DFT results

EuCdSn (P63mc), (10-10) surface, ending in half a plane of Eu over CdSn by r2SCAN -> isotropic surface stress f (tensile positive) 0.0 N/m
Rb2AgNbS4 (Fddd), (011) surface, ending in Rb over S by r2SCAN+rVV10 -> isotropic surface stress f (tensile positive) 0.1 N/m
U2Mo3Si4 (P21/c), (001) surface, ending in half a plane of Mo over 2 Si, U, Mo, U, 2 Si, 2 Mo and 2 Si by r2SCAN -> isotropic surface stress f (tensile positive) 3.1 N/m
Fe3B4 (Immm), (011) surface, ending in half a plane of Fe over B by r2SCAN -> isotropic surface stress f (tensile positive) 1.9 N/m
CuFeSe₂ (copper iron selenide) (P4̄2m, tetragonal), (1 1 0) slab, terminated by half a layer of FeSe, with CuSe beneath by r2SCAN -> isotropic surface stress f (tensile positive) 0.2 N/m
dhcp La (P63/mmc), (10-12) surface, ending in La over 2 La by r2SCAN -> isotropic surface stress f (tensile positive) 0.5 N/m
BiScO4 (Cmmm), (100) surface, ending in O over BiScO2 by r2SCAN -> isotropic surface stress f (tensile positive) -0.3 N/m
Ba₃Au₄In₄ (Immm, orthorhombic), (0 1 1) slab, Ba-terminated, with In and Au beneath by r2SCAN -> isotropic surface stress f (tensile positive) 0.8 N/m
ZrSi2-type titanium digermanide, (0 0 1) slab, TiGe₂-terminated, with TiGe₂ beneath by r2SCAN -> isotropic surface stress f (tensile positive) 2.5 N/m
Y₂Ge₃ (Immm, orthorhombic), (0 1 1) slab, terminated by half a layer of Ge, with Y beneath by r2SCAN -> isotropic surface stress f (tensile positive) 0.7 N/m
L21 Ni₂MnAl, (1 1 0) slab, Ni₂MnAl-terminated, with Ni₂MnAl beneath by r2SCAN -> isotropic surface stress f (tensile positive) 2.7 N/m
NiUSe3 (Pnma), (101) surface, ending in 2 Se over U by r2SCAN -> isotropic surface stress f (tensile positive) 0.3 N/m
Sc₄GeS₃ (I4/mmm, tetragonal), (1 0 1) slab, terminated by half a layer of ScS, with ScS and ScGe beneath by r2SCAN -> isotropic surface stress f (tensile positive) 1.0 N/m
MnAl₆ (Cmcm, orthorhombic), (1 1 0) slab, Al-terminated, with 2 Al beneath by r2SCAN -> isotropic surface stress f (tensile positive) 0.9 N/m
BaSrAg3 (Cmcm), (021) surface, ending in Ag (out of BaAg) over Ba (out of BaAg) and Ag by r2SCAN -> isotropic surface stress f (tensile positive) 0.1 N/m
Sr₁₃Al₆Si₈O (C2/m, monoclinic), (0 0 1) slab, terminated by half a layer of SrO, with Si beneath by r2SCAN -> isotropic surface stress f (tensile positive) 0.7 N/m
Y₂VO₅ (C2/c, monoclinic), (1 1 0) slab, O-terminated, with VO beneath by r2SCAN+U -> isotropic surface stress f (tensile positive) 0.8 N/m
SrMg₄Au (Pmma, orthorhombic), (1 0 0) slab, terminated by half a layer of Mg, with Mg and SrMgAu beneath by r2SCAN -> isotropic surface stress f (tensile positive) 0.2 N/m
Tl₂TiF₆ (P3̄m1, trigonal), (101̄0) slab, Tl-terminated, with F beneath by r2SCAN -> isotropic surface stress f (tensile positive) 0.4 N/m
wolframite-type NiMoO4 (P2/c), (010) surface, ending in 2 O over Ni by r2SCAN+U -> isotropic surface stress f (tensile positive) 1.2 N/m
rhombohedral antimony triiodide, (101̄4) slab, terminated by I (out of SbI₂), with half a layer of I, SbI (out of SbI₂) and SbI₂ beneath by r2SCAN+rVV10 -> isotropic surface stress f (tensile positive) 0.0 N/m
BaCaAg (P21/c), (001) surface, ending in Ca over Ba by r2SCAN -> isotropic surface stress f (tensile positive) 0.6 N/m
Rh₂MnSb (I4/mmm, tetragonal), (1 0 1) slab, terminated by half a layer of Sb, with Rh beneath by r2SCAN -> isotropic surface stress f (tensile positive) 2.3 N/m
Ba₅Bi₃O (I4/mcm, tetragonal), (1 0 0) slab, terminated by 2 Ba, with Bi beneath by r2SCAN+rVV10 -> isotropic surface stress f (tensile positive) 0.4 N/m